First-principles data

formula  case  theory  remark  out-of-plane electric field in the film (negative when opposite to the polarization) [MV/cm]
a shorted capacitor of polar (Pca21) Hf0.5Zr0.5O2 (001) between Ti-ended TiN(111) electrodes  8 cation planes thick, ordered alloy, rock-salt TiN strained to fit the film, abrupt single-domain model, polarization counted from cubic fluorite, with La in place of all the outermost cations and 1/2 O removed for each outermost cation at its top interface, polarized away from the top interface  RPBE on r2SCAN+rVV10 geometries  not checked against measurements; the film became distorted at an interface  -7.8